Simulation summary

## diamond cubic Si (space group Fd-3m), Pt on Si's site next to interstitial H, charge 0, spin 1/2, about Cs symmetry, nucleus: Pt with 1 H at 1.62 Å and 4 Si at 2.37 to 2.38 Å, part of the defect and with the most spin
r2SCAN on HSE06 geometries results
remark: transition-metal guests' couplings missed their lab check; much of the isotropic part may be the PAW potential's error; the orbital term is left out, and may be large; in a test radical the isotropic part was over 25% off the all-electron value
isotropic ¹⁹⁵Pt hyperfine coupling constant A_iso: -305 MHz